* Mg<sub>4</sub>MnSe<sub>2</sub>Te<sub>3</sub> [No. 44]: HSE06 (remark: not the ground state) enthalpy of formation -1.11 eV per atom
* ZnInGaS3Te [P1]: r²SCAN+D3(BJ) (remark: doubtful: it includes the strain energy of another functional's geometry) enthalpy of formation -0.79 eV per atom
* B<sub>3</sub>InN<sub>2</sub>Sb<sub>2</sub> [No. 115]: MS0 enthalpy of formation 0.61 eV per atom
* MgPb<sub>2</sub>SnTe<sub>4</sub> [No. 166]: PBEsol enthalpy of formation -0.45 eV per atom
* BaCdCu<sub>2</sub>P<sub>2</sub> [No. 164]: AM05 (remark: doubtful: it includes the strain energy of another functional's geometry) enthalpy of formation -0.40 eV per atom
* Ca<sub>2</sub>NiPt<sub>3</sub> [No. 166]: SCAN+rVV10 enthalpy of formation -0.96 eV per atom
* Cd5Se4Te [I4/mmm]: LDA (remark: doubtful: it includes the strain energy of another functional's geometry) enthalpy of formation -0.38 eV per atom
* MgRb<sub>2</sub>Sb<sub>2</sub>Sr [No. 115]: r²SCAN enthalpy of formation -0.81 eV per atom